crystal & system & theory & remark & result \\
\hline
gaseous Al(iPr) & name: isopropylaluminium & B2GP-PLYP-D3(BJ)//ωB97X-D3(BJ) & - & vertical ionization energy 7.30 eV; adiabatic ionization potential 7.13 eV \\
the gas-phase dissociative ionization e⁻ + WOCl → WCl⁺ + O + 2 e⁻ & - & r²SCAN-D4//ωB97X-D3(BJ) & not checked against measurements & thermochemical threshold E$_{th}$(0 K) 15.64 eV \\
aqueous cleavage of the Si-O bond of Si(OH)-O at a bridgehead of the cage Si(OSiH2O)3SiH (a cluster model of SiO2) by H3PO4 & 3 additional explicit water molecules, 1 M etchant, associative mechanism & r²SCAN-D4/SMD//B3LYP-D4 & this method missed its lab check & ΔG‡ at 25 °C (maximum rise in G from the reactants or any prior minimum) 65.6 kJ mol⁻¹; base-10 logarithm of the per-bond Eyring rate in s⁻¹ at 25 °C and an etchant concentration of 1 mol L⁻¹ 1.3 \\
gaseous Al(tBu)3 & - & PBE0-D3(BJ) & - & Al-C bond length (central atom to ligand) 2.003 Å; q$_{IAO}$ of the central Al 1.02 e; QTAIM atomic charge q(Al) at the central atom 2.24 e \\